First-principles data

CdZn2F6 in C2/m by DFT-r2SCAN -> V_zz at the Cd nucleus 8.88 ×10²¹ V/m², η of the EFG at Cd 0.00, V_zz at the Zn nucleus 2.63 ×10²¹ V/m², η of the EFG at Zn 0.10, modulus of the zinc nuclear quadrupole coupling e²Qq/h 7.77 MHz, max. NQR freq. (Zn) 2.33 MHz
Cd2NpI8 in C2/m by r2SCAN+rVV10 -> V_zz at the Cd nucleus -8.37 ×10²¹ V/m², η of the EFG at Cd 0.33
ZrAu6Zn in C2/m by DFT-r2SCAN -> V_zz at the Zr nucleus 2.22 ×10²¹ V/m², η of the EFG at Zr 0.89, modulus of the zirconium nuclear quadrupole coupling e²Qq/h 9.44 MHz, max. NQR freq. (Zr) 2.54 MHz, V_zz at the Zn nucleus -2.84 ×10²¹ V/m², η of the EFG at Zn 0.35
RbAgB2Br8 in R-3 by r2SCAN+rVV10 -> V_zz at the Rb nucleus 0.00 ×10²¹ V/m², V_zz at the Ag nucleus -1.24 ×10²¹ V/m², η of the EFG at Ag 0.00, V_zz at the B nucleus -0.129 ×10²¹ V/m², η of the EFG at B 0.00, modulus of the boron nuclear quadrupole coupling e²Qq/h 0.127 MHz
BaNi2F8 in C2 by r2SCAN+U -> V_zz at the Ba nucleus 6.84 ×10²¹ V/m², η of the EFG at Ba 0.15, modulus of the barium nuclear quadrupole coupling e²Qq/h 39.1 MHz, max. NQR freq. (Ba) 19.6 MHz, V_zz at the Ni nucleus -6.33 ×10²¹ V/m², η of the EFG at Ni 0.28
NaTl3Np2S6 in C2/m by r2SCAN+rVV10 -> V_zz at the Na nucleus 0.69 ×10²¹ V/m², η of the EFG at Na 0.10, modulus of the sodium nuclear quadrupole coupling e²Qq/h 1.73 MHz, max. NQR freq. (Na) 0.868 MHz
Ba4SbTe2 in I41/amd by r2SCAN+rVV10 -> V_zz at the Ba nucleus -3.19 ×10²¹ V/m², η of the EFG at Ba 0.22, modulus of the barium nuclear quadrupole coupling e²Qq/h 18.2 MHz, max. NQR freq. (Ba) 9.18 MHz, V_zz at the Sb nucleus 3.46 ×10²¹ V/m², η of the EFG at Sb 0.00
C8H21O4PS in P-1 by r2SCAN+rVV10 -> V_zz at the P nucleus 0.28 ×10²¹ V/m², η of the EFG at P 0.77, V_zz at the S nucleus 5.99 ×10²¹ V/m², η of the EFG at S 0.32, modulus of the sulfur nuclear quadrupole coupling e²Qq/h 10.1 MHz, max. NQR freq. (S) 5.12 MHz
RuZnSi4 in I4/mcm by DFT-r2SCAN -> V_zz at the Ru nucleus 1.08 ×10²¹ V/m², η of the EFG at Ru 0.00, modulus of the ruthenium nuclear quadrupole coupling e²Qq/h 12.0 MHz, max. NQR freq. (Ru) 3.60 MHz, V_zz at the Zn nucleus -9.39 ×10²¹ V/m², η of the EFG at Zn 0.00
SrNi3Rh4O12 in Im-3 by r2SCAN+U -> V_zz at the Sr nucleus 0.00 ×10²¹ V/m², V_zz at the Ni nucleus 19.3 ×10²¹ V/m², η of the EFG at Ni 0.14, modulus of the nickel nuclear quadrupole coupling e²Qq/h 75.5 MHz, max. NQR freq. (Ni) 37.9 MHz, V_zz at the Rh nucleus 3.73 ×10²¹ V/m²
Sc4Ge2Sb in I-42d by DFT-r2SCAN -> V_zz at the Sc nucleus 0.62 ×10²¹ V/m², η of the EFG at Sc 0.30, modulus of the scandium nuclear quadrupole coupling e²Qq/h 3.29 MHz, max. NQR freq. (Sc) 0.699 MHz, V_zz at the Ge nucleus 5.61 ×10²¹ V/m², η of the EFG at Ge 0.99
AgNiSe2 in P6_3/mmc by DFT-r2SCAN -> V_zz at the Se nucleus 0.61 ×10²¹ V/m², η of the EFG at Se 0.00
LiSnRuO4 in Imma by DFT-r2SCAN -> V_zz at the Li nucleus -0.12 ×10²¹ V/m², η of the EFG at Li 0.29, modulus of the lithium nuclear quadrupole coupling e²Qq/h 0.118 MHz, max. NQR freq. (Li) 0.060 MHz, V_zz at the Sn nucleus -8.30 ×10²¹ V/m², η of the EFG at Sn 0.80
Sc2MgZr5 in Amm2 by DFT-r2SCAN -> V_zz at the Mg nucleus 0.64 ×10²¹ V/m², η of the EFG at Mg 0.86, modulus of the magnesium nuclear quadrupole coupling e²Qq/h 3.08 MHz, max. NQR freq. (Mg) 0.834 MHz
Ni4Cu5 in I4/mmm by DFT-r2SCAN -> V_zz at the Ni nucleus -0.61 ×10²¹ V/m², η of the EFG at Ni 0.16, modulus of the nickel nuclear quadrupole coupling e²Qq/h 2.39 MHz, max. NQR freq. (Ni) 1.20 MHz
C2H2BNF4 in P2_1 by r2SCAN+rVV10 -> V_zz at the B nucleus 0.93 ×10²¹ V/m², η of the EFG at B 0.04, modulus of the boron nuclear quadrupole coupling e²Qq/h 0.909 MHz, max. NQR freq. (B) 0.455 MHz, V_zz at the N nucleus -3.23 ×10²¹ V/m², η of the EFG at N 0.73
HfTi2Pd4As4 in Pm by DFT-r2SCAN -> V_zz at the Hf nucleus 9.56 ×10²¹ V/m², η of the EFG at Hf 0.77, modulus of the hafnium nuclear quadrupole coupling e²Qq/h 779 MHz, max. NQR freq. (Hf) 156 MHz
SmCoGa4 in Cmcm by DFT-r2SCAN -> V_zz at the Co nucleus 1.76 ×10²¹ V/m², η of the EFG at Co 0.65, modulus of the cobalt nuclear quadrupole coupling e²Qq/h 17.8 MHz, max. NQR freq. (Co) 3.66 MHz
Cu7Ag in Pmmm by DFT-r2SCAN -> V_zz at the Ag nucleus 1.08 ×10²¹ V/m², η of the EFG at Ag 0.86
C5H4N4S in Ibam by r2SCAN+rVV10 -> V_zz at the S nucleus -19.7 ×10²¹ V/m², η of the EFG at S 0.78, modulus of the sulfur nuclear quadrupole coupling e²Qq/h 33.0 MHz, max. NQR freq. (S) 18.1 MHz
Ti6Sn2ON in C2/m by DFT-r2SCAN -> V_zz at the Sn nucleus 7.04 ×10²¹ V/m², η of the EFG at Sn 0.03, V_zz at the O nucleus -2.50 ×10²¹ V/m², η of the EFG at O 0.41, modulus of the oxygen nuclear quadrupole coupling e²Qq/h 1.55 MHz, max. NQR freq. (O) 0.449 MHz
Ca3PdSi3 in Cmcm by DFT-r2SCAN -> V_zz at the Pd nucleus 6.90 ×10²¹ V/m², η of the EFG at Pd 0.43, modulus of the palladium nuclear quadrupole coupling e²Qq/h 110 MHz, max. NQR freq. (Pd) 31.9 MHz
AgScF5 in Immm by DFT-r2SCAN -> V_zz at the Ag nucleus 17.9 ×10²¹ V/m², η of the EFG at Ag 0.36, V_zz at the Sc nucleus 1.62 ×10²¹ V/m², η of the EFG at Sc 0.40, modulus of the scandium nuclear quadrupole coupling e²Qq/h 8.61 MHz, max. NQR freq. (Sc) 1.82 MHz
CsRbTiSe2S in C2/m by r2SCAN+rVV10 -> V_zz at the S nucleus 2.63 ×10²¹ V/m², η of the EFG at S 0.46, modulus of the sulfur nuclear quadrupole coupling e²Qq/h 4.42 MHz, max. NQR freq. (S) 2.28 MHz